amorphous Si54Mg28B18 oxide
functional: r2SCAN+rVV10
remark: a learned potential made the glass
mean bond length: 1.717 Å
formation energy: -2.88 eV/atom

a-SiAlBCaOx (Si:Al:B:Ca = 38:26:21:15)
functional: r2SCAN+rVV10
remark: a learned potential made the glass
mean bond length: 1.798 Å
formation energy: -3.02 eV/atom

a-Si-Mg-B-O-N (cation ratio Si:Mg:B = 68:26:6, N/(N+O) = 0.45)
functional: r2SCAN+rVV10
remark: a learned potential made the glass
mean bond length: 1.787 Å
formation energy: -2.04 eV/atom

a-Si-Mg-Y-B-O-N (cation ratio Si:Mg:Y:B = 62:17:11:10, N/(N+O) = 0.2)
functional: r2SCAN+rVV10
remark: a learned potential made the glass
mean bond length: 1.834 Å
formation energy: -2.61 eV/atom

a-Si-Ca-La-B-O-N (cation ratio Si:Ca:La:B = 54:20:16:10, N/(N+O) = 0.28)
functional: r2SCAN+rVV10
remark: a learned potential made the glass
mean bond length: 2.057 Å
formation energy: -2.62 eV/atom